Task: estimate the GGA-PBEsol result for the neutral C interstitial in tetragonal CuPtTi2 (P4/mmm) (32-atom cell).
Answer: electronic density of states near the Fermi level (within about 0.4 eV) 0.974 states/eV per atom

Task: estimate the GGA-PBEsol result for the (100) facet of monoclinic AlCu5Ni2Pt2 (C2) (6.3 Å film).
Answer: electronic density of states near the Fermi level (within about 0.2 eV) 0.596 states/eV per atom

Q: What does PET-OMat-S (machine-learned potential) give for monoclinic WNb2HfC4 (Cm)?
A: The bulk modulus B_0 is 282 GPa.

Task: estimate the PET-MAD-S 1.6 (machine-learned potential) result for rhombohedral Mo6Nb (R-3m).
Answer: volume 16.0 Å³/atom

Task: estimate the HSE result for the (10-10) facet of hexagonal Al3CrLa2 (P63/mmc) (14.8 Å film) (remark: doubtful: it includes the strain energy of another functional's geometry).
Answer: surface energy γ 1.05 J/m2

Task: estimate the r²SCAN result for a Lu-for-Ba substitution (site 1 of 2) in orthorhombic BaTiO3 (BTO) (C2221) (1 in 6).
Answer: substitution energy 0.93 eV

Q: What does GGA-PBEsol give for a neutral vacant Li site (site 4 of 6) in trigonal CuMnLi14O9 (P3) (25-atom cell)?
A: The electronic density of states near the Fermi level (within about 0.4 eV) is 0.341 states/eV per atom and the maximum site-projected spin moment is 2.274 Bohr magnetons.

Q: What does GGA-PBEsol give for a neutral vacant Sn site (next to 3 Ge and 1 Sn) in hexagonal Sn2GeSi (P-6m2) (32-atom cell, from the pure elements)?
A: The formation enthalpy is 2.33 eV.